First-principles data

At the r2SCAN+rVV10 level, the reaction As-As + H2 → As-H + H-As of one molecule with one As-As bond in As₂Se₃ (amorphous) (avg. over 2 typical bond sites) (remark: barely checked against measurements; a learned potential made the glass; probably about 0.2 eV too low, to judge by coupled cluster on molecules; many such bonds gave no path) shows an energy of the transition state with respect to the separated reactants (free molecule and glass) of 1.86 eV and an activation energy relative to the molecule's lowest-energy state next to the bond of 1.74 eV.

At the r²SCAN level, interstitial Mo in amorphous GeSe (charge state +3, averaged over the lowest-energy site in each cell) (remark: a learned potential made the glass) shows a Bader charge of Mo of 1.04 e and a M_tot of 2 Bohr magnetons.